Computed values

Calculations on GeTiO4 [Cmmm, No. 65] with PBE0 yield a theoretical smallest direct gap of 3.394 eV.